[DFT-PBEsol] SnGe (space group #194): formation energy = 0.1 eV/atom
[DFT-PBEsol] antiperovskite Fe3ZnN (remark: doubtful: it includes the strain energy of another functional's geometry): formation energy = -0.2 eV/atom